S on Ge's site in zinc-blende GeSi (F-43m) (ordered model, neutral) was studied in HSE06 (remark: rough, as its electronic state depends on the k-points), where its interatomic separation r(S-Si) for the 4 Si atoms closest to S equals 2.46 Å.